DFT results

[TASK] Ge vacancy near the interface of SiO2 on relaxed Si0.75Ge0.25(001), 7.9 Å into Si0.75Ge0.25 from interface no. 1, site having 1 Ge and 3 Si atoms as bonding partners (remark: one site in one model; one charge is only metastable; the same calculation in HSE06 missed its lab check): ε(+2/+1) − E_VBM, Si0.75Ge0.25 = -0.58 eV, ε(+1/0) − E_VBM, Si0.75Ge0.25 = -0.09 eV